DFT results

a bilayer of α-In2Se3-type In2S3 (fourfold side down) in AbBcA AbBcA stacking (site order: bottom to top, uppercase = anion) was studied in HSE06-D3(BJ) on r2SCAN+rVV10 geometries (remark: not checked against measurements; a layer's own planes slip at some shifts, so it may keep its form only by symmetry; sensitive to the layer spacing, which this method didn't relax), where its energy relative to AbBcA BcCaB stacking equals 134.49 meV per unit cell.

Within r2SCAN+rVV10, a bilayer of α-In2Se3-type Ga2Se3 (fourfold side down) with its upper layer shifted 5/6 of the cell's long diagonal from AbBcA AbBcA stacking (sites lettered from the bottom, anions in capitals, AbBcA BcCaB is at 1/3) (remark: not checked against measurements) is found to have an energy relative to AbBcA BcCaB stacking of 43.88 meV per unit cell, an interlayer distance between facing atomic planes of 3.564 Å and a Δφ (electrostatic potential in vacuum, above minus below) of -2472.8 mV.

a bilayer of α-In2Se3-type Ga2S3 (fourfold side down) in AbBcA AbBcA stacking (site order: bottom to top, uppercase = anion) was studied in optB86b-vdW (remark: not checked against measurements; sensitive to the choice of valence shells), where its energy relative to AbBcA BcCaB stacking equals 74.02 meV per unit cell and its interlayer distance between facing atomic planes equals 3.737 Å.